Simulation summary

When the neutral Si vacancy (site 2 of 2) in Sn3Ge3Si2 in R3m, #160 (cell size N_atoms = 32) is calculated with DFT (LDA) (remark: doubtful: a label or description may not fit the structure that was computed), the electronic density of states near the Fermi level (within about 0.4 eV) is 0.244 states/eV per atom.
When Mg substituting for Cu (site 1 of 2) in Cu2ZnSnO4 in Pmm2 (1 in 8) is calculated with r2SCAN+D3(BJ) (remark: doubtful: the cells may differ in a second way, such as a distortion that only some of them made, so their differences needn't come from the stated change), the electronic density of states near the Fermi level (within about 0.4 eV) is 0.102 states/eV per atom.
When In5P3Sb2 in C2, #5 is calculated with DFT-PBEsol, the Debye temperature from elastic wave velocities is 243.2 K.
We ran MEAM (force field) on MnCo3 in P-6m2, #187 and found that its mean atomic volume is 11 Å^3/atom.
When the (10-10) Sc4RhInGa2 surface in R-3m, #166 (d_slab = 4.1 Å) is calculated with DFT-HSE06, the electronic density of states near the Fermi level (within about 0.2 eV) is 0.705 states/eV per atom.
When a Ca dopant on an Y site in YCuS2 in P21/c, #14 (sublattice concentration 1/8) is calculated with DFT-HSE06, the computed widest DOS gap near the Fermi level EF is 2.350 eV and the computed HOMO-LUMO energy gap ΔEHL is 0.000 eV.
We ran GAM on a (110) film of NbPt2 (about 10 Å thick, with Hf for the outermost Nb) and found that its electronic density of states near the Fermi level (within about 0.2 eV) is 0.559 states/eV per atom.
We ran DFT-r2SCAN on the (001) ScNbGe surface in P4/nmm, #129 (d_slab = 22.1 Å) and found that its surface energy is 1.1 J m-2.
We ran DFT (LDA) on a Lu dopant on a Ca site in Na3Ca3AlSb4 in P63mc, #186 (sublattice concentration 1/12) (remark: doubtful) and found that its total magnetization of the cell is 0.077 Bohr magnetons and its highest spin magnetic moment among all atomic sites is 0.011 Bohr magnetons.
We ran r2SCAN+rVV10 on an Ir dopant on a Pt site in PtTe in R-3m, #166 (sublattice concentration 1/14) and found that its lattice constant a is 3.958 Å, its lattice parameter c is 20.25 Å, its avg. dopant–NN distance (6 neighbors) is 2.643 Å and its relative change in mean atomic volume is -0.180 %.
When a neutral vanadium-on-Co antisite in V2MoCo in Fm-3m, #225 (32-atom host supercell, chemical potentials taken from the elemental phases) is calculated with r2SCAN+rVV10, the ΔEf is -0.2 eV.
When V6CrOs5 in Immm, #71 is calculated with DFT-PBEsol, the ΔHf is -0.3 eV/atom.
We ran DFT-HSE06 on C2S in C2/c, #15 and found that its computed energy gap is 6.2 eV.
We ran DFT-r2SCAN on Au3Cu in P63/mmc, #194 and found that its electronic density of states near the Fermi level (within about 0.2 eV) is 0.300 states/eV per atom.
When Pd20AgAu3 in I4/mmm is calculated with DFT-HSE06, the electronic density of states near the Fermi level (within about 0.4 eV) is 0.966 states/eV per atom.
We ran DFT-PBEsol on a Ta dopant on a Ca site in orthorhombic calcium zirconium oxide in Pnma, #62 (25% Ta substitution) (remark: doubtful) and found that its total magnetization of the cell is 0.095 Bohr magnetons and its highest spin magnetic moment among all atomic sites is 0.021 Bohr magnetons.